Simulation summary

Crystal; Symmetry; System; Method; Remark; E_vac − E_CBM [eV]; measured
alpha-cadmium sulphate; -; (100)-oriented surface, 9.9-Å-thick slab; HSE06@PBE; -; 4.39; -
tetragonal NaC (sodium carbide); I4₁/acd; (110)-oriented surface, 7.1-Å-thick slab; PBE; -; 1.56; -
tetragonal PbSn₃O₄ (lead tin oxide); P4mm; two-dimensional structure, 3 ML; LDA; doubtful; 2.78; -
rutile-type silica; -; (110)-oriented surface, 11.9-Å-thick slab; HSE06@PBE; -; 3.52; SiO2 (phase not stated): electron affinity = 0.9 eV
tetragonal Pb₄SSe₃; P4/mmm; (110)-oriented surface, 15.1-Å-thick slab; PBEsol; -; 3.84; -
tetragonal Sc₃InN₄ (scandium indium nitride); P4/mmm; (110)-oriented surface, 4.5-Å-thick slab; PBEsol; -; 2.74; -
Mo₃S₄Se₂; -; two-dimensional structure; LDA; doubtful; 4.13; -
rhombohedral As₃Ga₅P₂; R3m; (11-20)-oriented surface, 3.9-Å-thick slab; PBEsol; -; 3.75; -